F6 Ge1 Mg1 in R-3, at T = 300 K by DFT (r2SCAN) => median free path (heat carriers) 28 nm, median speed (heat carriers) 3.1 km/s, median lifetime (heat carriers) 8.3 ps
Na2 O4 Pd3 in Immm, at T = 300 K by DFT (r2SCAN) => median free path (heat carriers) 44 nm, median speed (heat carriers) 3.0 km/s, median lifetime (heat carriers) 13 ps
CrCl3 in C2/m, at 300 K by r²SCAN+U+rVV10 => median free path (heat carriers) 32 nm, median speed (heat carriers) 2.7 km/s, median lifetime (heat carriers) 10 ps
Co2 Te4 Zn1 in Fd-3m, at T = 600 K by DFT (r2SCAN) => median free path (heat carriers) 63 nm, median speed (heat carriers) 2.2 km/s, median lifetime (heat carriers) 25 ps
PrCd3P3 in P63/mmc, at 300 K by DFT (r2SCAN) => median free path (heat carriers) 15 nm, median speed (heat carriers) 2.0 km/s, median lifetime (heat carriers) 7.0 ps
CaCuVTe3 in P21/m, at 300 K by r²SCAN+rVV10 => median free path (heat carriers) 11 nm, median speed (heat carriers) 1.6 km/s, median lifetime (heat carriers) 7.6 ps
F1 N1 Si1 in Pmn21, at T = 300 K by r²SCAN+rVV10 => median free path (heat carriers) 22 nm, median speed (heat carriers) 5.3 km/s, median lifetime (heat carriers) 4.5 ps
CoP2O6 in C2/c, at 600 K by r²SCAN+U => median free path (heat carriers) 3.2 nm, median speed (heat carriers) 3.2 km/s, median lifetime (heat carriers) 1.1 ps